Ba2Au3Sn4As (P-4m2), neutral Au interstitial, 30-atom cell
functional: DFT-HSE06
electronic DOS in a window of about ±0.4 eV centered on the Fermi energy: 0.301 states/eV per atom

InTe (Fm-3m), As substituting for In, 3.7% As
functional: DFT-r2SCAN
remark: doubtful
electronic DOS in a window of about ±0.4 eV centered on the Fermi energy: 0.455 states/eV per atom

AgAu5Cu10 (Immm)
functional: DFT-PBEsol
electronic DOS in a window of about ±0.4 eV centered on the Fermi energy: 0.275 states/eV per atom
mixing enthalpy with respect to Cmmm Au3Cu5 and Cmmm Ag3Cu5: -8.673 meV per atom

ZnLa3O (Imma, no. 74), neutral Zn monovacancy, 30-atom cell
functional: DFT-r2SCAN
electronic DOS in a window of about ±0.4 eV centered on the Fermi energy: 0.752 states/eV per atom

copper thiophosphate (Cu3PS4) (P-43m, no. 215), neutral native S interstitial, 32-atom cell
functional: r2SCAN+rVV10
electronic DOS in a window of about ±0.4 eV centered on the Fermi energy: 0.377 states/eV per atom

infinite-layer SrCuO2 (P4/mmm), Ba substituting for Sr, 1 in 8
functional: DFT-PBEsol
electronic DOS in a window of about ±0.4 eV centered on the Fermi energy: 0.220 states/eV per atom

Pt9Hf2Sb (P4/mmm, no. 123), substitutional Zr impurity at the Hf site, 1 in 4
functional: vdW-DF3-opt1
electronic DOS in a window of about ±0.4 eV centered on the Fermi energy: 0.410 states/eV per atom

Ta10Ge7 (P-31m, no. 162)
functional: DFT-HSE06
electronic DOS in a window of about ±0.4 eV centered on the Fermi energy: 0.375 states/eV per atom